First-principles data

tetragonal GeO2 | r2SCAN0 | net magnetization 0.00 μ_B/atom
Ba3GaO (Pm-3m) | r²SCAN | shear modulus μ 17 GPa | tensile modulus 44 GPa
Li2PbTeO6 (R3) | r2SCAN+rVV10 | mass per unit volume 6.43 g/cc | decomposition energy (negative if stable) 29 meV per atom | E_coh 4.09 eV/atom
CF (P63mc) | r2SCAN+rVV10 | electron density-of-states effective mass 0.53 m₀ | valence-band DOS effective mass 3.33 m₀ | smallest vertical gap to the next band up among states near the conduction band edge 0.53 eV | lightest principal electron mass 0.47 m₀ | electron effective mass in the heaviest direction 0.71 m₀ | energy separation between the CBM and the opposite-spin conduction band edge 0.00 eV
GdAsO4 (P4/nbm) | HSE06 | calculated lowest direct bandgap 5.58 eV
Mg32TeSe25S6 (P-6m2) | PBEsol | net magnetization 0.00 μ_B/atom
Mg4Sc4La6SrBaGe8H6 (P4mm) | r²SCAN | net magnetization 0.00 μ_B/atom
Li2(NH3)2Te (P-3m1), (0001) surface | band alignment in G0W0 (on r2SCAN's bands) (remark: the crystal distorts in a learned potential) | IP (G0W0, most stable surface) 3.94 eV | EA (G0W0) 1.00 eV
Y3LiCs2Se6 (P321) | r2SCAN+rVV10 | bulk modulus 27 GPa
HgCu2GeSeS3 (Cm) | r²SCAN | E_form -0.35 eV/atom
HfPbSrGeO6 (F-43m) | G₀W₀@r2SCAN (with r2SCAN's spin-orbit coupling added) | calculated G0W0+SOC direct band gap 4.95 eV | calculated direct QP gap minus fundamental QP gap (G_0W_0, SOC included) 0.03 eV
Zr5Cs4O12 (P-3m1) | r2SCAN+rVV10 | shear modulus μ 40 GPa | tensile modulus 103 GPa